Calculated properties

## SnHg6Gd (Fm-3m)
r²SCAN results
magnetic moment: 0.97 μB/atom

## CdCsPO4 (P-3)
r²SCAN results
magnetic moment: 0.00 μB/atom

## CsAgBTe2 (C222)
r2SCAN+rVV10 results
magnetic moment: 0.00 μB/atom

## CsBi(SO4)2 (P321)
r2SCAN+rVV10 results
magnetic moment: 0.00 μB/atom

## VReCl6 (R-3)
r2SCAN+U results
magnetic moment: 0.00 μB/atom

## Ti2SbN (P63/mmc)
r²SCAN results
magnetic moment: 0.00 μB/atom

## TaBaLiSe4 (I-4)
GGA-PBE results
magnetic moment: 0.00 μB/atom

## Cu3Ba4Ge20 clathrate
r²SCAN results
magnetic moment: 0.00 μB/atom

## RbAg3S2 (P-3m1)
r2SCAN+rVV10 results
magnetic moment: 0.00 μB/atom

## FeMn5Y3 (Imma)
r²SCAN results
remark: the magnetic order is undecided
magnetic moment: 0.03 μB/atom

## VF2 (P-3m1)
r2SCAN+U results
magnetic moment: 0.00 μB/atom

## CoTeCl (P63/mmc)
r2SCAN+rVV10 results
magnetic moment: 0.00 μB/atom

## PtCs2At6 (Fm-3m)
r2SCAN+rVV10 results
magnetic moment: 0.00 μB/atom

## CuS2 (Pnnm)
r2SCAN+rVV10 results
magnetic moment: 0.00 μB/atom

## cubic double perovskite WMnSr2O6
r2SCAN+U results
magnetic moment: 0.00 μB/atom

## TiFe2I6 (C2/m)
r2SCAN+U+rVV10 results
magnetic moment: 0.00 μB/atom

## CeB3 (P4/mbm)
GGA-PBE results
magnetic moment: 0.00 μB/atom

## UTlS3 (R-3)
r2SCAN+rVV10 results
magnetic moment: 0.00 μB/atom

## InCsBr3 (P21/c)
r2SCAN+rVV10 results
magnetic moment: 0.00 μB/atom

## Sr3TcN3 (P63/m)
GGA-PBEsol results
remark: the magnetic order is undecided
magnetic moment: 0.15 μB/atom

## HfHgO3 (R-3c)
r2SCAN+rVV10 results
magnetic moment: 0.00 μB/atom

## MoLi2O3 (C2/m)
r²SCAN results
magnetic moment: 0.00 μB/atom

## ZnTl2Te4 (I-42d)
r2SCAN+rVV10 results
magnetic moment: 0.00 μB/atom

## GaIn3Br4 (Pmm2)
r2SCAN+rVV10 results
magnetic moment: 0.00 μB/atom